First-principles data

| Crystal | Symmetry | System | Method | Magnetic moment per atom [Bohr magnetons per atom] |
|---|---|---|---|---|
| rhombohedral Co4NiGe2 | R-3m | under biaxial strain of -1.5% in the (0001) plane | HISS | 1.02 |
| cubic ScFeLa2Se6 | Fm-3m | under an applied pressure of 1 GPa | GGA-PBEsol | 0.09 |